At the r2SCAN+rVV10 level, LiPb2BiTe4 (P2/m, #10) shows a conduction-band effective mass of 0.14 mₑ.

According to r²SCAN, YRu2IrC (P4/mmm, #123) has a CIELAB lightness L* of 77, a CIELAB a* of -2, a CIELAB b* of -3 and a CIE 1976 a,b chroma of 4.

According to r²SCAN, YZnGa5 (P4/mmm, #123) has an Y 4d PDOS at EF (states/eV/Y atom) of 0.31, a Zn 3d PDOS at EF (states/eV/Zn atom) of 0.020, a Ga 4s PDOS at EF (states/eV/Ga atom) of 0.087 and a Ga 4p PDOS at EF (states/eV/Ga atom) of 0.24.

According to r2SCAN+rVV10, La4AsTe2Se (P2/m) has a Se 4p PDOS at EF (states/eV/Se atom) of 0.042.